crystal, symmetry, case, functional, remark, result
L10 NiPd, P4/mmm, -, r2SCAN, doubtful, net moment 0.00 μB/atom
tetragonal Nb2CoRh5, "I4/mmm, No. 139", -, PBEsol, -, energy of formation -0.47 eV/atom
orthorhombic BaCaCdSb2, "Cmc2_1, No. 36", -, PBEsol, -, energy of formation -0.90 eV/atom
monoclinic In4Al2NSbAs4, "Pm, No. 6", -, PBEsol, -, longitudinal speed of sound in a polycrystal 4.323 km/s; transverse speed of sound in a polycrystal 2.266 km/s; elastic Debye temperature 258.9 K
cubic Ba4Te3O, "Pm-3m, No. 221", -, r2SCAN, -, volume 39.9 Å³/atom
tetragonal Si3GeSn2, "I-4m2, No. 119", -, HSE06, -, calculated band gap 0.92 eV
Ba2Pt2Zn, R-3m, -, r²SCAN+rVV10, -, volume 33.0 Å³/atom
orthorhombic W2RuNi, "Pmm2, No. 25", +2% uniaxial strain along [001], r2SCAN, "doubtful: the average over energy may be far from the value at the Fermi level itself, and can even change the other way", density of states within about 0.2 eV of the Fermi level 0.906 states/eV per atom